Computed values

| Formula | Symmetry | Case | Theory | Strain energy E<sub>s</sub> [meV per atom] | ⟨σ<sub>∥</sub>⟩ (tension positive) [GPa] |
|---|---|---|---|---|---|
| zinc-blende SiGe | F-43m | +3.6% biaxial strain in the (110) plane, other dimensions held | GFN1-xTB (tight binding) | 29.57 | 5.024 |
| Li2FeO3 | Cmc21 | +1% biaxial strain in the (100) plane | PET-OMat-S (machine-learned potential) | 1.007 | 1.403 |